DFT results

According to r2SCAN+rVV10, a thorium(IV) selenide(100) slab (space group Pnma) (outermost layer Se, subsurface Se) has an E_surf of 0.75 J/m².
At the r2SCAN+rVV10 level, a SnTe₂S₆(100) slab (space group C2/m) (outermost layer Te, subsurface 2 S) shows an E_surf of 0.30 J/m².
At the DFT-r2SCAN level, the (100) surface of Li2PtIn (space group F-43m) (ending in half a plane of LiIn over LiPt) shows an E_surf of 1.08 J/m².
At the DFT-r2SCAN level, the (0001) surface of NiAs-type CrSb (space group P63/mmc) (ending in half a plane of Sb over Cr) shows an E_surf of 1.26 J/m².
According to DFT-r2SCAN, the (100) surface of fcc Fe (space group Fm-3m) (ending in Fe over Fe) has an E_surf of 2.35 J/m². Experiment gives Fe (γ, Fm-3m) a mean surface energy of 2.1 J/m² (polycrystal).
According to DFT-r2SCAN, a Zr₆CN(101̄0) slab (space group P3̄1c) (outermost layer a half-occupied layer of Zr₄N₂, subsurface Zr₄C) has an E_surf of 1.99 J/m².
According to DFT-r2SCAN, the (011̄2) surface plane of barium silver bismuth oxide (Ba₃AgBiO₆) (space group R3̄c) (outermost layer a half-occupied layer of Bi, subsurface O) has an E_surf of 0.91 J/m².
According to DFT-r2SCAN, a Bi₂TeO₆(131) slab (space group Cmce) (outermost layer 2 O, subsurface 3 O) has an E_surf of 0.86 J/m².
According to r2SCAN+rVV10, the (110) surface plane of magnesium beryllium telluride (MgBeTe₂) (space group I4̄2d) (outermost layer Te, subsurface MgBe) has an E_surf of 0.50 J/m².
According to DFT-r2SCAN, the (100) surface of CaRuO3 (space group Pnma) (ending in 2 O over Ca) has an E_surf of 1.43 J/m².
At the r2SCAN+rVV10 level, a C₁₄H₂₀CoCuN₄O₁₂(1̄11) slab (space group P1̄) (outermost layer H, subsurface H and O) shows an E_surf of 0.21 J/m².
According to DFT-r2SCAN, the (10-10) surface of CsSb(PO4)2 (space group P-3) (ending in O (out of PO2) over PO (out of PO2) and O) has an E_surf of 0.59 J/m².
At the DFT-r2SCAN level, the (110) surface plane of Ce-Pt-In compound CePt₄In (space group F4̄3m) (outermost layer a half-occupied layer of Pt, subsurface CePt₂In) shows an E_surf of 1.38 J/m².
At the DFT-r2SCAN level, the (111̄) surface plane of silver fluoride (Ag₃F₈) (space group P2₁/c) (outermost layer a half-occupied layer of F, subsurface F, Ag, a half-occupied layer of F and F) shows an E_surf of 0.23 J/m².
At the r2SCAN+rVV10 level, a C₄H₈Cl₂NpO₃(001) slab (space group C2/c) (outermost layer HCl, subsurface H) shows an E_surf of 0.22 J/m².
At the DFT-r2SCAN level, the (101) surface plane of Mn-Co-Ga compound Mn₄Co₅Ga (space group P4/mmm) (outermost layer MnCo, subsurface MnCo and CoGa) shows an E_surf of 2.17 J/m².
According to DFT-r2SCAN, the (100) surface of TiP2S6 (space group Fdd2) (ending in half a plane of S over S, P, half a plane of S and Ti) has an E_surf of 0.18 J/m².
According to r2SCAN+rVV10, an YbPo(110) slab (space group Fm3̄m) (outermost layer YbPo, subsurface YbPo) has an E_surf of 0.82 J/m².
According to DFT-r2SCAN, a hafnium(IV) sulfide(100) slab (space group Fd3̄m) (outermost layer HfS₂, subsurface HfS₂) has an E_surf of 0.60 J/m².
At the DFT-r2SCAN level, the (101̄0) surface plane of barium iron nitride (Ba₃FeN₃) (space group P6₃/m) (outermost layer Ba, subsurface N) shows an E_surf of 0.67 J/m².
At the DFT-r2SCAN level, the (010) surface of TaON (space group C2/m) (ending in TaON over TaON) shows an E_surf of 1.19 J/m².
At the DFT-r2SCAN level, the (100) surface plane of Ti-W compound TiW (space group Fd3̄m) (outermost layer TiW, subsurface TiW) shows an E_surf of 2.67 J/m².
At the r2SCAN+rVV10 level, the (001) surface plane of cesium aluminum phosphide (Cs₃AlP₂) (space group P2₁/c) (outermost layer Cs, subsurface Cs, P, Cs, P, Cs, Cs and Al) shows an E_surf of 0.33 J/m².
At the DFT-r2SCAN level, the (001) surface plane of strontium manganese germanide (SrMnGe) (space group P4/nmm) (outermost layer Sr, subsurface Ge) shows an E_surf of 0.37 J/m².
According to DFT-r2SCAN, a copper(II) monofluorophosphate(010) slab (space group P1̄) (outermost layer a half-occupied layer of O, subsurface CuO, F, P, O, a half-occupied layer of O and F) has an E_surf of 0.29 J/m².
According to DFT-r2SCAN, the (101̄2) surface plane of Y-Au-Ga compound YAu₂Ga (space group P6₃/mmc) (outermost layer a half-occupied layer of Au, subsurface YAu) has an E_surf of 1.12 J/m².
At the DFT-r2SCAN level, the (110) surface plane of chalcocyanite (cupric sulfate) (outermost layer O, subsurface 2 O) shows an E_surf of 0.49 J/m².
At the r2SCAN+U level, the (110) surface plane of barium cobalt fluoride (BaCoF₅) (space group P2₁2₁2₁) (outermost layer a half-occupied layer of F, subsurface F, F, 2 F and BaCoF₂) shows an E_surf of 0.36 J/m².
At the r2SCAN+rVV10 level, a C₁₃H₁₀CdFNO₅(001) slab (space group P1̄) (outermost layer H, subsurface CHF, 2 C and 2 C) shows an E_surf of 0.11 J/m².
According to r2SCAN+rVV10, a KBiP₂S₇(010) slab (space group P2₁/c) (outermost layer S, subsurface KS) has an E_surf of 0.31 J/m².
At the DFT-r2SCAN level, the (001) surface of CaSi(PO4)2 (space group C2/m) (ending in half a plane of Ca over O) shows an E_surf of 0.88 J/m².
According to DFT-r2SCAN, the (0001) surface plane of barium lanthanum zinc germanide (BaLaZn₂Ge₂) (space group P3̄m1) (outermost layer a half-occupied layer of Ba, subsurface ZnGe) has an E_surf of 0.88 J/m².